DFT results

In3GaTe4 (I422) was studied in r²SCAN, where its effective mass of electrons equals 0.17 m0.

Within rev-vdW-DF2, HgSeWO6 (P-42_1m, #113) is found to have an effective mass of electrons of 1.12 m0.

SnGeSiO6 (P2, #3) was studied in LDA, where its effective mass of electrons equals 0.47 m0.

Within PBEsol, SrSnO2 (P2_1/m, #11) is found to have an effective mass of electrons of 0.95 m0.